We ran GGA-PBEsol on tetragonal YbPd2Pt (space group P4/mmm, tetragonal) and found that its bulk modulus K is 157 GPa.
We ran HSE on a P_{In}^× center in orthorhombic InAl4PAs4 (space group Imm2, orthorhombic) (50-atom cell, from the pure elements) (remark: doubtful: it includes the strain energy of another functional's geometry) and found that its formation energy E_f is 2.55 eV.
When vacancy-ordered double perovskite Cs2SnBr6 (space group Fm-3m) is calculated with GGA-PBEsol (remark: doubtful), the mean electronic dielectric constant ε∞ is 3.640 and the directionally averaged long-wavelength refractive index is 1.908.
We ran PET-OMat-S (machine-learned potential) on monoclinic TiNiAl6 (space group C2/m, monoclinic) and found that its volume is 15.0 Å³/atom.
When the (11-20) facet of rhombohedral CaRuGa2 (space group R-3m, rhombohedral) (6.3 Å film) is calculated with GGA-PBEsol, the theoretical Eg is 0.00 eV.
We ran HSE on the (101) facet of tetragonal LaNi4Zn2 (space group I4/mmm, tetragonal) (11.7 Å film) and found that its workfunction is 4.37 eV.
We ran GGA-PBEsol on a N_{i}^× center in tetragonal Ti2CrCN2 (space group I4mm, tetragonal) (30-atom cell) (remark: not the ground state) and found that its density of states within about 0.4 eV of the Fermi energy is 0.434 states/eV per atom, its spin polarisation in the vicinity of the Fermi level is 11.55 %, its total magnetization of the cell is 3.076 μB and its maximum local spin moment is 1.820 μB.
When a Ni_{Al} center (6-fold site) in monoclinic Y3Ag2Al7 (space group C2/m, monoclinic) (1 in 21) is calculated with DFT-LDA, the density of states within about 0.4 eV of the Fermi energy is 0.453 states/eV per atom.
When monoclinic TaNb7As3P5 (space group C2, monoclinic) is calculated with r2SCAN+SOC, the theoretical occupied-unoccupied gap is 0.000 eV.
We ran r²SCAN on the (11-20) surface of Ba2AuP (space group R-3m) (13.9 Å film) and found that its electron affinity (EA) is 2.56 eV.
When a Pd_{Zn} center in wurtz-stannite copper zinc silicon sulfide (1 in 4) is calculated with PET-OMat-S (machine-learned potential), the substitution energy E_sub is 1.71 eV.
We ran DFT-LDA on the (11-20) facet of hexagonal BaAuGe (space group P-6m2, hexagonal) (8.9 Å film) and found that its density of states within about 0.2 eV of the Fermi energy is 0.982 states/eV per atom.
We ran r²SCAN on a Ge_{Al} center in monoclinic Ca3Al2Si2 (space group C2/m, monoclinic) (1 in 10) and found that its density of states within about 0.4 eV of the Fermi energy is 0.287 states/eV per atom.
When a freestanding sheet of trigonal ZrTi2Te6 (space group P-31m, trigonal) (2 layers) is calculated with SCAN+rVV10, the density of states within about 0.2 eV of the Fermi energy is 0.381 states/eV per atom.
When Mg4GaSn3 (space group P4/mmm) is calculated with HSE03 (remark: doubtful), the density of states within about 0.4 eV of the Fermi energy is 0.403 states/eV per atom.
When the (110) facet of triclinic La6CN2 (space group P-1, triclinic) (9.2 Å film) is calculated with MACE-MPA-0 (machine-learned potential) (remark: doubtful), the surface energy σ is 0.63 J/m2.